Computed values

compound, space group, case, method, result
Cu4AgAu3, I4/mmm, -, r2SCAN, per-atom electron population of the occupied Cu(3d) states 9.8; band center ε_3d − EF of occupied Cu states -2.53 eV; per-atom electron population of the occupied Ag(4d) states 9.8; band center ε_4d − EF of occupied Ag states -5.12 eV; per-atom electron population of the occupied Au(5d) states 9.8; band center ε_5d − EF of occupied Au states -4.89 eV
antifluorite K2PdCl6, -, -, r2SCAN shifted to the HSE06 gap, "linear absorption coefficient (direct transitions, 589 nm) 0.00 per μm; maximum theoretical PV efficiency for a 0.5-micrometer-thick absorber (direct absorption only) 6.2 %"
NdPdScTe3, P21/m, -, r2SCAN+rVV10, average volume of neodymium atoms by Bader partitioning 20.8 Å³; average volume of palladium atoms by Bader partitioning 20.1 Å³; average volume of scandium atoms by Bader partitioning 11.6 Å³; average volume of tellurium atoms by Bader partitioning 35.5 Å³
ZnCrTeO6, P-31c, -, r2SCAN, C11 309 GPa; C12 142 GPa; C13 76.2 GPa; C33 177 GPa; C44 41.6 GPa; C15 -12.2 GPa
C16H12N2O, P1, -, HSE06, theoretical E_gap 3.8 eV
Ba3CoO4, C2/c, -, r2SCAN+U, depth of the opposite-spin VBM below the overall VBM 0.16 eV; energy of the other spin channel's band edge above the conduction band minimum 0.08 eV
Tb2Pt9Ge3, C2/c, -, r2SCAN, per-atom electron population of the occupied Ge(4p) states 2.8; band center ε_4p − EF of occupied Ge states -4.99 eV
PtCu3Au4, C2/m, -, r2SCAN, C_abs/V of a small sphere in water (400–700 nm) 22 μm²/μm³; C_abs/V of a small sphere in water (700–1350 nm) 4.0 μm²/μm³
Sr2IrZn, Amm2, -, r2SCAN, real permittivity ε′ at 633 nm -2.0; dielectric loss factor ε″ at 633 nm wavelength 14
PbSnTe2, R3m, -, r2SCAN+rVV10, EFG tensor eigenvalue Vzz for Pb -3.87 ×10²¹ V/m²; Pb-site field-gradient asymmetry parameter 0.00; EFG tensor eigenvalue Vzz for Sn -1.85 ×10²¹ V/m²; Sn-site field-gradient asymmetry parameter 0.00
V3Ru, Cmcm, -, r2SCAN, reflectivity at 450 nm 58 %; reflectivity at 550 nm 61 %; reflectivity at 633 nm 64 %; reflectivity at 650 nm 64 %
TaNbS, P4/nmm, -, r2SCAN, resistivity–mean free path product along the worst axis 40.3 ×10⁻¹⁶ Ω m²
FrAgPuS3, Cmcm, -, r2SCAN+rVV10, electron effective mass m* 7.60 mₑ
Hf2ZrB6, P6/mmm, -, r2SCAN, unsigned quadrupole coupling constant (QCC) of Zr 17.8 MHz; highest Zr NQR frequency 5.33 MHz
Mg24Zr5, I-43m, -, r2SCAN, average Bader charge of Zr -2.04 e
Hf2ZrRu3, P-3m1, Mössbauer hyperfine parameters of 99Ru, r2SCAN, mean IS (vs. metallic Ru) -0.08 mm/s
C5H9BCl3CuNO3, Cc, -, r2SCAN+rVV10, average volume of nitrogen atoms by Bader partitioning 12.6 Å³; average volume of hydrogen atoms by Bader partitioning 3.7 Å³; average volume of copper atoms by Bader partitioning 10.9 Å³; average volume of boron atoms by Bader partitioning 1.9 Å³; average volume of carbon atoms by Bader partitioning 10.7 Å³; average volume of oxygen atoms by Bader partitioning 17.6 Å³
Fr2KV3F12, R-3, -, r2SCAN+U, EFG tensor eigenvalue Vzz for V 7.31 ×10²¹ V/m²; V-site field-gradient asymmetry parameter 0.87; unsigned quadrupole coupling constant (QCC) of V 9.19 MHz; highest V NQR frequency 1.81 MHz
FeNiGa2, P4/mmm, -, r2SCAN, elastic shear modulus 67.0 GPa; E 175 GPa; negative ratio of transverse to axial strain 0.31; ρ 8.61 g/cm³; hydrostatic bulk modulus 150 GPa; elastic anisotropy (universal index) 1.2
La2Pd6Sb, C2/m, -, r2SCAN, ΔHf -0.8 eV atom⁻¹
Ca2ICl3, C2/m, -, r2SCAN+rVV10, hole effective mass along [010] 0.43 mₑ; m* of holes at 4° from the normal to (001) 21 mₑ
C14H14N4S4, C2/c, -, r2SCAN+rVV10, m*_DOS (electrons) 5.2 mₑ; effective density of states in the conduction band at 300 K 3e+20 cm⁻³; energy separation between the two lowest conduction bands 0.02 eV; effective mass of holes 8.7 mₑ; density-of-states mass md* for holes 8.1 mₑ; NV (300 K) 5.8e+20 cm⁻³
HfTi3N2, Amm2, -, r2SCAN, compression modulus 210 GPa
Hf4GaGe, I422, -, r2SCAN, per-atom electron population of the occupied Hf(5d) states 3.0; band center ε_5d − EF of occupied Hf states -1.39 eV; per-atom electron population of the occupied Ga(4s) states 1.1; band center ε_4s − EF of occupied Ga states -6.60 eV; per-atom electron population of the occupied Ga(4p) states 2.5; band center ε_4p − EF of occupied Ga states -2.55 eV